Relaxed structures from a DFT study of one V atom on free-standing monolayer 1T-TiS2 with two S vacancies, one in each face and as close as they can be

They can include metastable forms and reference structures, such as a clean host or a free molecule. Learned potentials proposed many of the starting structures, and made any amorphous part.

A slab (S30Ti16V, net moment 3 μB), relaxed in r2SCAN+rVV10:
47
Lattice="13.645 0 0 -6.8225 11.8169 0 0 0 17" pbc="T T F"
S 0.985 2.666 6.71
S 10.833 2.587 6.923
S 4.384 2.576 6.996
S 7.507 2.537 7.082
S -0.926 5.536 7.093
S 2.624 5.536 7.105
S 5.929 5.452 7.223
S 9.247 5.481 7.164
S -2.641 8.381 7.213
S 0.861 8.44 7.233
S -0.88 11.307 7.197
S 7.59 8.31 7.322
S -4.534 11.251 7.284
S 4.296 8.395 7.365
S 2.808 11.346 7.528
Ti -0.84 2.064 7.883
Ti 2.694 1.601 8.14
Ti 9.057 1.663 8.422
Ti 0.878 4.619 8.371
Ti 10.941 4.51 8.49
Ti 5.871 1.517 8.614
Ti 4.253 4.446 8.595
Ti -0.898 7.426 8.561
Ti -2.567 10.363 8.565
Ti 0.813 10.378 8.646
Ti 7.562 4.501 8.667
Ti 2.473 7.318 8.673
Ti 9.395 7.283 8.696
Ti 5.928 7.209 8.84
Ti 7.703 9.996 8.789
Ti 4.217 10.003 8.929
S 12.872 0.044 9.023
S -0.835 3.394 9.779
S 2.423 3.353 9.847
S 4.001 0.564 9.889
S 7.637 0.573 9.984
S 5.873 3.432 10.048
S 9.394 3.39 9.956
S -2.534 6.384 10.027
S 0.759 6.369 9.996
S -0.911 9.415 10.018
S 4.15 6.304 10.119
S -4.251 9.343 10.134
V 0.757 1.658 10.187
S 7.709 6.316 10.174
S 2.465 9.316 10.199
S 5.989 9.179 10.29

A slab (S30Ti16V, net moment 3 μB), relaxed in r2SCAN+rVV10:
47
Lattice="13.645 0 0 -6.8225 11.8169 0 0 0 17" pbc="T T F"
S 4.396 2.541 6.791
S 10.996 2.541 6.82
S 7.697 8.255 6.822
S 0.834 2.386 6.873
S 7.693 2.499 6.909
S -0.869 5.431 6.882
S 2.612 5.422 6.854
S 6.008 5.413 6.911
S 9.352 5.4 6.886
S -2.556 8.351 6.881
S 0.844 8.368 6.893
S -4.341 11.349 6.876
S -0.822 11.372 6.853
S 4.268 8.43 6.969
S 2.61 11.301 6.966
Ti 2.807 1.623 8.059
Ti -0.975 1.852 8.186
Ti 0.897 4.5 8.237
Ti -5.71 10.047 8.189
Ti -2.479 10.349 8.238
Ti 6.078 1.488 8.341
Ti 9.356 1.518 8.298
Ti 4.325 4.523 8.345
Ti 11.022 4.539 8.319
Ti 2.487 7.298 8.301
Ti 5.99 7.345 8.302
Ti 9.439 7.278 8.321
Ti -0.863 7.384 8.273
Ti 0.737 10.327 8.302
Ti 7.68 4.435 8.4
Ti 3.948 10.162 8.492
S 4.192 0.534 9.627
S 11.237 0.487 9.618
S 2.555 3.369 9.626
S 6.038 9.494 9.618
S 7.669 0.49 9.745
S -0.815 3.458 9.738
S 0.825 6.374 9.724
S 4.255 6.403 9.748
S -0.894 9.349 9.725
S -4.237 9.383 9.738
S 9.392 3.443 9.757
S 5.973 3.451 9.757
S -2.53 6.419 9.773
S 7.677 6.415 9.758
S 2.423 9.28 9.844
V 6.612 11.701 10.209

A slab (S30Ti16V, net moment 3 μB), relaxed in r2SCAN+rVV10:
47
Lattice="13.645 0 0 -6.8225 11.8169 0 0 0 17" pbc="T T F"
S 10.804 2.861 6.626
S 7.473 2.595 6.812
S 4.342 2.562 6.889
S -0.848 5.54 7.007
S 9.208 5.588 6.98
S 2.506 5.505 7.115
S 5.839 5.51 7.079
S -2.64 8.386 7.147
S -0.873 11.237 7.148
S 0.735 2.296 7.289
S 7.548 8.424 7.33
S 0.856 8.479 7.251
S 4.266 8.486 7.408
S -4.546 11.239 7.351
S 3.758 11.802 7.643
Ti 12.251 1.727 8.027
Ti 9.096 1.794 8.146
Ti 2.896 1.493 8.233
Ti 10.955 4.533 8.276
Ti 6.008 1.497 8.401
Ti 7.513 4.535 8.418
Ti 4.194 4.424 8.483
Ti 0.8 4.601 8.451
Ti -0.959 7.383 8.494
Ti 9.374 7.292 8.565
Ti -2.645 10.35 8.576
Ti 2.493 7.37 8.693
Ti 5.906 7.221 8.754
Ti 0.562 10.25 8.757
Ti 7.758 10.024 8.926
Ti 4.36 10.003 9.099
S 13.076 0.01 9.663
S 7.821 0.57 9.709
V 0.641 1.972 9.683
S -1.108 3.401 9.742
S 9.34 3.439 9.717
S 2.499 3.341 9.844
S 5.933 3.43 9.848
S 4.234 0.558 9.891
S -2.601 6.372 9.918
S 0.715 6.345 9.995
S 7.704 6.261 10.013
S 4.151 6.26 10.059
S -0.979 9.304 10.078
S -4.203 9.257 10.177
S 2.46 9.386 10.172
S 6.038 8.993 10.374

A slab (S30Ti16V, net moment 3 μB), relaxed in r2SCAN+rVV10:
47
Lattice="13.645 0 0 -6.8225 11.8169 0 0 0 17" pbc="T T F"
S 10.716 2.957 6.487
S 0.618 2.367 6.832
S 7.479 2.593 6.823
S -0.959 5.613 6.924
S 2.466 5.42 6.978
S 5.87 5.535 7.054
S 9.133 5.696 7.072
S 4.274 2.361 7.159
S 0.779 8.462 7.211
S 4.259 8.44 7.326
S 3.798 11.767 7.337
S -2.76 8.536 7.41
S -0.993 11.156 7.363
S 7.571 8.647 7.518
Ti 12.24 1.74 7.664
Ti 9.198 1.805 8.033
Ti 0.665 4.524 8.219
Ti 4.225 4.532 8.291
Ti 10.923 4.591 8.263
S -4.513 11.774 8.315
Ti 6.263 1.355 8.471
Ti 7.541 4.557 8.467
Ti -1.031 7.337 8.556
Ti 2.442 7.324 8.576
Ti 5.917 7.307 8.757
Ti 9.346 7.339 8.782
Ti 0.574 10.104 8.824
Ti 4.321 10.033 8.953
V 0.793 1.691 9.101
Ti -2.653 10.384 9.071
Ti 3.622 1.707 9.229
Ti 7.69 10.095 9.261
S -1.057 3.224 9.499
S 12.855 0.028 9.585
S 8.116 0.455 9.641
S 9.311 3.414 9.676
S 5.763 3.361 9.82
S 2.237 3.38 9.916
S 0.694 6.225 9.863
S 4.093 6.197 9.961
S -2.614 6.294 10.013
S 7.599 6.225 10.099
S 2.487 9.281 10.1
S -0.885 9.138 10.239
S 5.868 9.006 10.436
S 4.907 0.342 10.513
S -4.265 9.18 10.509

A slab (S30Ti16V, net moment 3 μB), relaxed in r2SCAN+rVV10:
47
Lattice="13.645 0 0 -6.8225 11.8169 0 0 0 17" pbc="T T F"
S 10.876 2.673 6.879
S 7.749 8.084 6.878
S 7.588 2.481 7.031
S 5.937 5.336 7.034
S 9.305 5.376 7.003
S 0.829 8.357 7.037
S 4.249 8.368 7.001
S 2.548 11.316 7.001
S 4.295 2.485 7.089
S 2.526 5.341 7.109
S -0.819 5.411 7.126
S -2.548 8.405 7.127
S -0.935 11.339 7.108
S 0.716 2.159 7.467
S -4.597 11.368 7.459
Ti 9.253 1.535 8.345
Ti 5.958 7.253 8.347
Ti 2.518 7.319 8.424
Ti 3.961 10.169 8.44
Ti 0.773 10.34 8.427
V -0.002 0.003 8.507
Ti 12.345 2.239 8.506
Ti 7.653 4.421 8.533
Ti -2.685 4.653 8.494
Ti -4.137 7.169 8.497
Ti -0.833 7.398 8.47
Ti -5.53 9.58 8.497
Ti 6.046 1.475 8.573
Ti 2.857 1.651 8.562
Ti 4.297 4.503 8.576
Ti 0.856 4.567 8.652
Ti -2.434 10.279 8.651
S 11.409 0.452 9.545
S 6.099 9.659 9.539
S 7.754 0.48 9.892
S 9.367 3.414 9.868
S 7.637 6.409 9.869
S 4.291 6.478 9.893
S 2.523 9.334 9.913
S 4.272 0.503 9.999
S 2.569 3.451 10
S 5.989 3.461 9.962
S -2.49 6.442 9.995
S 0.882 6.483 9.968
S -0.77 9.339 9.971
S -0.933 3.738 10.122
S -4.057 9.144 10.118

A slab (S30Ti16V, net moment 5 μB), relaxed in r2SCAN+rVV10:
47
Lattice="13.645 0 0 -6.8225 11.8169 0 0 0 17" pbc="T T F"
S 7.764 8.119 6.562
S 6.021 5.158 6.942
S -2.487 8.437 6.855
S 0.896 8.385 6.855
S 4.315 8.387 6.872
S 2.614 11.405 6.924
S 9.516 5.191 7.009
S -0.915 11.399 6.963
S 7.717 2.391 7.097
S -0.693 5.321 7.136
S 2.504 5.289 7.097
S 1.276 0.353 7.198
S 4.041 2.333 7.246
S 11.723 2.151 7.753
Ti -5.672 9.952 7.856
Ti 6.026 7.095 8.076
Ti -4.125 7.23 8.15
Ti 2.627 7.399 8.246
Ti -0.776 7.502 8.297
Ti 0.833 10.35 8.29
Ti -2.276 10.221 8.449
Ti 3.913 10.196 8.374
Ti 9.373 1.388 8.521
Ti 5.993 1.495 8.486
Ti 7.838 4.295 8.533
Ti 4.225 4.372 8.501
Ti -2.387 4.618 8.569
V 13.04 0.306 8.716
Ti 0.899 4.851 8.83
Ti 2.547 1.545 8.938
S 6.174 9.823 9.198
S -4.291 9.383 9.519
S 7.71 6.468 9.625
S 4.413 6.504 9.69
S -2.578 6.619 9.792
S 2.461 9.268 9.797
S 4.233 0.383 9.926
S 7.661 0.44 9.868
S 6.032 3.422 9.893
S 0.963 6.761 9.932
S -0.757 9.351 9.851
S 9.585 3.357 10.009
S 10.937 0.091 10.084
Ti 11.847 2.224 10.098
S 2.564 3.601 10.068
S 0.459 1.231 10.395
S -0.79 4.237 10.438

A slab (S30Ti16V, net moment 2 μB), relaxed in r2SCAN+rVV10:
47
Lattice="13.645 0 0 -6.8225 11.8169 0 0 0 17" pbc="T T F"
S 4.131 7.874 6.499
S 7.779 8.337 6.675
S -4.118 11.39 6.726
S -2.467 8.344 6.848
S 4.36 2.464 6.895
S 5.989 5.263 6.852
S -0.678 11.392 6.899
S 9.479 5.362 7.029
S 0.873 8.438 6.976
S 2.839 11.55 7.044
S 7.827 2.512 7.054
S 2.359 5.163 7.057
S -0.812 5.364 7.247
S 11.389 2.474 7.558
Ti 3.717 9.611 7.868
V 11.84 0.133 8.022
Ti 5.964 7.273 8.02
Ti -5.681 10.218 8.01
Ti -2.45 10.364 8.195
Ti 2.901 1.408 8.296
Ti 2.476 7.154 8.298
Ti -4.239 7.352 8.267
Ti 6.108 1.535 8.395
Ti 4.298 4.387 8.396
Ti 7.689 4.508 8.436
Ti -0.901 7.525 8.367
Ti 0.757 10.384 8.455
S 0.513 0.801 8.627
Ti 9.294 1.682 8.709
Ti -2.571 4.655 8.725
Ti 0.828 4.732 8.829
S 5.777 9.763 8.902
Ti 12.457 2.052 9.605
S 4.357 6.436 9.632
S -4.328 9.486 9.615
S 2.523 3.281 9.73
S 7.589 6.597 9.659
S 2.54 9.245 9.736
S 4.304 0.455 9.759
S 5.955 3.485 9.838
S -0.87 9.431 9.799
S 7.658 0.488 9.915
S -2.644 6.713 9.896
S 9.285 3.63 10.041
S 0.872 6.637 9.995
S 10.978 0.514 10.254
S -0.905 4.085 10.501

A slab (S30Ti16V, net moment 3 μB), relaxed in r2SCAN+rVV10:
47
Lattice="13.645 0 0 -6.8225 11.8169 0 0 0 17" pbc="T T F"
V 0.557 0.345 6.616
S 0.931 2.602 7.026
S 4.372 2.559 7.218
S 10.883 2.612 7.191
S 7.527 2.564 7.259
S 5.935 5.445 7.397
S -0.907 5.492 7.371
S 2.571 5.495 7.355
S 9.283 5.493 7.379
S -2.594 8.387 7.434
S 0.836 8.397 7.435
S -0.854 11.302 7.396
S 4.25 8.305 7.456
S 7.615 8.311 7.466
S -4.372 11.257 7.478
S 2.728 11.353 7.611
Ti -0.925 2.138 8.347
S 5.984 11.654 8.43
Ti 2.836 1.643 8.54
Ti 9.052 1.665 8.605
Ti 0.855 4.591 8.738
Ti 5.926 1.513 8.799
Ti 4.283 4.51 8.829
Ti 10.941 4.59 8.791
Ti -0.885 7.423 8.797
Ti 0.802 10.382 8.829
Ti 7.583 4.516 8.856
Ti 2.454 7.295 8.875
Ti 9.415 7.314 8.906
Ti 4.145 9.973 8.915
Ti -2.472 10.306 8.877
Ti 5.946 7.229 8.988
Ti 7.703 9.96 8.971
S 4.157 0.547 10.141
S 2.46 3.342 10.074
S -0.889 3.444 10.141
S 7.684 0.565 10.184
S 5.916 3.449 10.236
S 9.367 3.389 10.167
S 4.168 6.338 10.321
S -2.538 6.414 10.289
S 0.781 6.383 10.273
S 7.696 6.361 10.349
S 2.506 9.313 10.332
S -0.833 9.366 10.273
S -4.252 9.348 10.351
S 5.924 9.286 10.384

A slab (S30Ti16V, net moment 1 μB), relaxed in r2SCAN+rVV10:
47
Lattice="13.645 0 0 -6.8225 11.8169 0 0 0 17" pbc="T T F"
V 0.194 0.148 6.794
S 11.059 2.466 7.246
S 4.391 2.564 7.155
S -0.849 5.433 7.242
S 2.567 5.442 7.249
S 9.351 5.426 7.217
S -2.566 8.404 7.242
S 0.85 8.396 7.243
S -0.851 11.36 7.244
S 7.713 2.499 7.262
S 5.996 5.472 7.265
S 7.643 8.38 7.25
S 0.783 2.346 7.398
S 4.264 8.474 7.362
S 2.625 11.313 7.359
S -4.429 11.365 7.394
Ti 2.88 1.691 8.531
Ti -0.854 7.413 8.594
Ti 6.078 1.514 8.688
Ti 9.285 1.491 8.747
Ti 0.842 4.512 8.706
Ti 4.328 4.548 8.691
Ti 7.675 4.455 8.714
Ti -2.623 4.577 8.67
Ti -4.196 7.295 8.674
Ti 2.498 7.321 8.659
Ti -2.52 10.334 8.703
Ti 0.739 10.362 8.657
Ti 12.519 1.827 8.81
Ti 5.914 7.337 8.752
Ti 7.818 9.968 8.811
Ti 4.003 10.219 8.927
S 4.218 0.54 10.043
S 2.555 3.426 10.045
S 7.649 0.476 10.147
S 11.173 0.496 10.105
S 5.979 3.478 10.099
S 9.374 3.491 10.101
S -2.529 6.444 10.112
S 0.812 6.441 10.094
S 4.214 6.428 10.149
S 7.687 6.411 10.104
S -0.866 9.343 10.091
S 5.992 9.47 10.106
S -0.885 3.605 10.18
S -4.166 9.29 10.179
S 2.424 9.307 10.206

A slab (S30Ti16V, net moment 1 μB), relaxed in r2SCAN+rVV10:
47
Lattice="13.645 0 0 -6.8225 11.8169 0 0 0 17" pbc="T T F"
S 4.378 2.529 6.794
S 10.972 2.546 6.821
S 7.691 8.233 6.823
S 0.814 2.368 6.892
S 7.67 2.494 6.908
S -0.882 5.423 6.898
S 2.592 5.409 6.853
S 5.994 5.399 6.91
S 9.335 5.392 6.892
S -2.568 8.344 6.899
S 0.827 8.357 6.901
S -4.365 11.34 6.893
S -0.844 11.361 6.852
S 4.253 8.413 6.958
S 2.587 11.296 6.956
Ti 2.799 1.616 8.073
Ti -1.011 1.864 8.188
Ti 0.892 4.498 8.25
Ti -5.712 10.011 8.191
Ti 6.065 1.474 8.342
Ti 9.325 1.504 8.296
Ti 4.307 4.515 8.341
Ti 11.001 4.538 8.329
Ti 2.478 7.29 8.31
Ti 5.965 7.325 8.299
Ti 9.429 7.26 8.333
Ti -0.869 7.379 8.286
Ti -2.479 10.344 8.253
Ti 0.727 10.322 8.311
Ti 7.66 4.423 8.409
Ti 3.925 10.148 8.47
S 4.181 0.524 9.64
S 11.229 0.473 9.606
S 2.542 3.361 9.639
S 6.024 9.499 9.604
S 0.811 6.364 9.735
S -0.907 9.337 9.738
S 7.655 0.477 9.754
S 5.954 3.44 9.758
S 9.371 3.43 9.76
S -0.835 3.45 9.752
S -2.544 6.409 9.785
S 4.239 6.394 9.753
S 7.655 6.404 9.761
S 2.415 9.274 9.845
S -4.252 9.37 9.754
V 6.607 11.702 10.206

A slab (S30Ti16V, net moment 1 μB), relaxed in r2SCAN+rVV10:
47
Lattice="13.645 0 0 -6.8225 11.8169 0 0 0 17" pbc="T T F"
S 7.907 2.531 6.503
S -2.466 8.203 6.531
S 0.726 2.519 6.592
S -0.789 5.397 6.648
S 9.474 5.401 6.592
S 6.074 5.492 6.613
S -0.855 11.361 6.647
S 4.273 2.396 6.737
S 11.182 2.483 6.664
S 2.628 5.389 6.666
S 0.937 8.344 6.671
S 7.772 8.433 6.73
S 2.7 11.266 6.727
S 4.324 8.45 6.754
S -4.185 11.325 6.795
Ti 6.329 1.644 7.786
Ti 2.316 1.618 7.863
Ti -2.403 10.007 7.851
Ti 4.494 4.52 7.952
Ti 0.775 10.348 8.045
Ti 9.567 1.462 8.069
Ti -2.515 4.444 8.085
Ti 7.834 4.509 8.084
Ti 0.875 4.56 8.09
Ti -4.162 7.224 8.084
Ti -0.752 7.316 8.076
Ti 2.57 7.292 8.076
Ti 6.037 7.477 8.124
Ti -0.881 1.817 8.293
Ti -5.569 10.141 8.287
Ti 4.02 10.183 8.329
S 7.66 0.559 9.39
S 6.051 3.39 9.369
S 0.888 0.458 9.467
S 11.198 0.464 9.485
S 2.72 3.365 9.502
S 9.426 3.446 9.495
S -2.496 6.418 9.525
S 4.363 6.356 9.47
S 7.738 6.402 9.511
S -0.831 9.359 9.479
S 6.064 9.447 9.45
S 0.942 6.423 9.57
S -3.988 9.294 9.582
S 2.466 9.293 9.626
S -0.883 3.671 9.723
V 0.888 2.49 10.497

A slab (S30Ti16V, net moment 1 μB), relaxed in r2SCAN+rVV10:
47
Lattice="13.645 0 0 -6.8225 11.8169 0 0 0 17" pbc="T T F"
S 10.546 2.825 6.476
S 0.856 2.558 6.72
S -0.99 5.59 6.946
S 7.444 2.567 6.982
S 2.567 5.407 7.063
S 9.139 5.646 7.107
S 5.913 5.463 7.193
S 4.273 8.315 7.237
S 0.82 8.39 7.164
S 2.712 11.274 7.227
S 4.329 2.396 7.277
Ti 12.437 2.022 7.375
S -2.684 8.545 7.361
S 7.592 8.495 7.402
S -0.945 11.248 7.358
Ti 9.107 1.623 8.141
Ti 10.9 4.534 8.243
S -4.523 11.723 8.188
Ti 0.715 4.581 8.264
S 5.87 11.762 8.39
Ti 4.264 4.532 8.51
Ti -0.895 7.384 8.548
Ti 7.577 4.523 8.623
Ti 2.433 7.289 8.588
Ti 0.901 10.306 8.624
Ti 6.21 1.403 8.666
Ti -4.23 7.352 8.746
Ti 4.112 10.024 8.689
Ti 5.882 7.301 8.807
V 0.773 1.649 8.96
Ti 7.624 10.019 9.021
Ti -2.395 10.286 9.01
Ti 3.483 1.61 9.202
S -1.041 3.179 9.412
S 9.383 3.376 9.727
S 8 0.54 9.95
S 0.727 6.283 9.933
S 2.192 3.326 9.958
S 5.868 3.443 9.999
S -2.565 6.268 9.957
S 4.108 6.274 10.082
S 7.634 6.299 10.137
S 2.5 9.244 10.105
S -0.727 9.23 10.169
S -4.283 9.235 10.331
S 5.819 9.247 10.275
S 4.799 0.344 10.524

A slab (S30Ti16V, net moment 3 μB), relaxed in r2SCAN+rVV10:
47
Lattice="13.645 0 0 -6.8225 11.8169 0 0 0 17" pbc="T T F"
S 0.403 2.746 6.205
S 10.728 2.61 6.842
S 2.446 5.186 7.11
S -1.118 5.606 7.078
S 4.212 8.173 7.145
S 7.5 2.483 7.182
S 0.748 8.347 7.182
S 5.912 5.409 7.254
S 9.133 5.524 7.251
S 2.62 11.257 7.302
S 4.457 2.363 7.396
S 7.58 8.423 7.375
S -2.762 8.55 7.425
S -0.979 11.229 7.435
V 2.205 2.578 7.579
Ti -0.979 1.906 7.712
S 5.903 11.425 7.682
S 2.314 0.217 8.333
Ti 9.141 1.584 8.387
Ti 0.512 4.674 8.439
Ti 10.832 4.532 8.524
Ti 4.164 9.929 8.517
Ti 4.232 4.477 8.628
Ti 2.419 7.22 8.566
Ti -1.057 7.464 8.625
Ti 0.877 10.183 8.653
Ti 6.231 1.254 8.822
Ti 7.539 4.455 8.75
Ti 5.879 7.21 8.774
Ti 9.297 7.37 8.817
Ti 7.563 10.105 8.87
Ti -2.56 10.419 9.071
Ti 3.697 1.701 9.641
S -0.973 3.181 9.614
S 2.207 3.432 9.817
S 9.365 3.337 9.971
S 0.668 6.353 9.995
S 2.541 9.213 10.034
S 7.99 0.405 10.09
S -2.627 6.343 10.089
S 4.104 6.328 10.109
S 5.713 3.273 10.155
S 7.559 6.314 10.22
S -0.767 9.242 10.173
S 5.815 9.32 10.162
S -4.388 9.352 10.304
S 4.826 0.123 10.795

A slab (S30Ti16V, net moment 1 μB), relaxed in r2SCAN+rVV10:
47
Lattice="13.645 0 0 -6.8225 11.8169 0 0 0 17" pbc="T T F"
S 7.776 8.113 6.571
S 4.294 8.332 6.802
S -2.488 8.418 6.839
S 0.889 8.377 6.827
S 6.02 5.206 6.931
S -0.911 11.394 6.896
S 2.633 11.379 6.863
S 7.707 2.419 7.028
S 9.515 5.213 6.986
S 1.284 0.254 7.056
S -0.69 5.338 7.126
S 2.492 5.282 7.075
S 4.015 2.353 7.179
S 11.666 2.258 7.627
Ti -5.686 9.92 7.888
Ti 6.016 7.158 8.106
Ti -4.122 7.229 8.16
Ti 2.615 7.386 8.226
Ti 0.84 10.353 8.236
Ti -0.776 7.509 8.282
Ti 3.938 10.127 8.311
V 12.88 0.264 8.397
Ti 9.364 1.387 8.442
Ti 5.982 1.5 8.392
Ti -2.271 10.228 8.398
Ti 7.807 4.316 8.498
Ti 4.252 4.395 8.457
Ti -2.395 4.635 8.552
Ti 2.516 1.521 8.841
Ti 0.905 4.842 8.818
S 6.159 9.721 9.214
S -4.261 9.381 9.519
S 7.71 6.457 9.63
S 4.395 6.494 9.686
S 4.215 0.396 9.844
S 7.651 0.452 9.792
S 6.021 3.411 9.85
S -2.571 6.634 9.792
S 2.461 9.274 9.758
S -0.75 9.371 9.811
S 9.574 3.351 9.942
S 0.962 6.754 9.92
S 10.912 0.117 9.957
Ti 11.887 2.229 9.961
S 2.566 3.55 10.008
S 0.417 1.162 10.159
S -0.81 4.236 10.429
